Calculated properties

| formula | system | functional | remark | shortest Pd-Cu distance from the solute [angstrom] | Bader charge of solute Pd [e] | Voronoi cell volume of the Pd solute [Å3] |
|---|---|---|---|---|---|---|
| Pd at the Cu/TaN coincidence phase boundary, (111) plane of Cu against the N-terminated (0001) plane of WC-type TaN | solute at its lowest-energy site, one per 0.66 nm², with TaN strained -0.6% and -0.6% to fit a 4:3 surface-cell match at 30° rotation | r2SCAN | an idealized interface, with no sites tried inside the TaN | 2.56 | -0.40 | 12.1 |